We ran DFT (PBEsol) on the (111) surface of L12 Ni3Mn (Pm-3m) (8.1 Å film) and found that its surface energy per unit area is 2.41 J/m^2.
We ran DFT (PBEsol) on the (100) surface of HfTi3 (Imm2) (7.5 Å film) and found that its surface energy per unit area is 2.02 J/m^2.
When the Ga₂AlAsSb₂(112̄0) surface (P3m1) (film thickness 8.5 Å) is calculated with DFT-LDA (remark: doubtful: it includes the strain energy of another functional's geometry), the surface energy per unit area is 0.65 J/m^2.
When the α-gallium sesquioxide(0001) surface (R3̄c) (film thickness 9.1 Å) is calculated with DFT (PBE), the surface energy per unit area is 0.90 J/m^2.